monoclinic Ni2ScTe3 (P21/m)
functional: r2SCAN+rVV10
calculated Eg: 0.00 eV

hexagonal sodium peroxide (P-62m)
functional: r2SCAN shifted to the HSE06 gap
lowest photon energy with direct absorption coefficient α_dir ≥ 1 μm⁻¹: 4.43 eV
calculated offset of the absorption onset above the band gap: 0.48 eV
lowest photon energy with direct absorption coefficient α_dir ≥ 10 μm⁻¹: 8.22 eV
direct contribution to the absorption coefficient at 589 nm: 0.00 per μm
ideal solar cell efficiency for a 0.5 μm thick absorber with direct absorption only: 0.0 %

tetragonal MgTi2O4 (I41/a)
functional: r2SCAN+U
elastic modulus c16: -1.5 GPa

tetragonal Pd8In2As (P4/mmm)
functional: r2SCAN
bulk modulus B0: 161 GPa

monoclinic RbHgSbSe3 (P21/c)
functional: r2SCAN+rVV10
formation energy per atom: -0.63 eV per atom

Li2ThSb2 (P-3m1)
functional: r2SCAN+rVV10
energy above the ground-state hull: 10 meV atom⁻¹
E_coh: 3.94 eV per atom
density ρ: 6.07 g cm⁻³
E_form (SOC): -0.903 eV per atom

triclinic MgCr2(PO4)2 (P-1)
functional: HSE06
calculated Eg: 3.78 eV

monoclinic NaLiUS3 (P21/m)
functional: r2SCAN
energy above the ground-state hull: 38 meV atom⁻¹
E_coh: 4.50 eV per atom
density ρ: 4.57 g cm⁻³
E_form (SOC): -1.671 eV per atom

orthorhombic Pb3VCl8 (C222)
functional: r2SCAN+U+rVV10 shifted to the HSE06 gap
calculated offset of the absorption onset above the band gap: 0.24 eV
lowest photon energy with direct absorption coefficient α_dir ≥ 10 μm⁻¹: 4.21 eV
direct contribution to the absorption coefficient at 589 nm: 0.00 per μm
ideal solar cell efficiency for a 0.5 μm thick absorber with direct absorption only: 7.2 %

orthorhombic SrAgAl2Si (Imm2)
functional: r2SCAN
shortest Al–Si distance: 2.51 Å
shortest Ag–Al distance: 2.62 Å
shortest Sr–Si distance: 3.30 Å

rhombohedral ZnSnBiSb (R3m)
functional: r2SCAN+rVV10
Fermi-level density of states: 0.15 per eV per atom

CeLuSe2 (R-3m)
functional: r2SCAN
shortest Lu–Se distance: 2.81 Å
shortest Ce–Se distance: 3.02 Å

monoclinic Y4Co2Zn3 (P2/m)
functional: r2SCAN
Bader partial charge averaged over Y sites: 1.46 e
Bader partial charge averaged over Co sites: -1.20 e
Bader partial charge averaged over Zn sites: -1.14 e

monoclinic K2PaUSe4 (P2/m)
functional: r2SCAN+rVV10
n(U 5f) per atom summed over filled states: 3.1
centroid of the occupied U 5f PDOS (EF = 0): -0.87 eV
n(Se 4p) per atom summed over filled states: 4.6
centroid of the occupied Se 4p PDOS (EF = 0): -3.78 eV

orthorhombic Ba2AgTe (Cmcm)
functional: r2SCAN+rVV10
5d-projected local density of states at the Fermi level per eV per barium atom: 1.08
4d-projected local density of states at the Fermi level per eV per silver atom: 0.027
5s-projected local density of states at the Fermi level per eV per tellurium atom: 0.007
5p-projected local density of states at the Fermi level per eV per tellurium atom: 0.046

orthorhombic CaYPdGa (Amm2)
functional: r2SCAN
zz component of the Pd electric-field-gradient tensor in its principal axis system: 11.5 ×10²¹ V/m²
EFG asymmetry parameter η at the Pd site: 0.63
magnitude of CQ(Pd): 184 MHz
highest Pd NQR frequency: 51.7 MHz
zz component of the Ga electric-field-gradient tensor in its principal axis system: 6.89 ×10²¹ V/m²
EFG asymmetry parameter η at the Ga site: 0.69